DFT results

crystal, case, method, remark, C_Q(⁶⁷Zn) [MHz]
am-InGaZnO4, "Zn atom (bonded to 5 O; 3.26 Å from the defect) at an O vacancy holding one H (charge +1; as H on metal; the missing O was bonded to 1 In, 1 Ga and 2 Zn; nearest metals Ga at 2.0 Å, Zn at 2.2 Å, Zn at 2.4 Å, In at 3.0 Å and Ga at 3.1 Å)", LAK on r2SCAN geometries, such values missed their lab check; a learned potential made the glass, 16.4